First-principles data

ReVB2 [Amm2] by DFT-r2SCAN → DOS within ~0.2 eV of E$_F$ 0.464 states/eV per atom, Fermi velocity averaged over the Fermi surface 4.992 10⁵ m/s
SnGeS$_3$ [#148] by r2SCAN+rVV10 (remark: doubtful: it relaxed to a cell whose proportions differ from the given one's by over 8%) → theoretical electronic band gap 0.7 eV [lab value: SnGeS3 (monoclinic): band gap = 2.23 eV]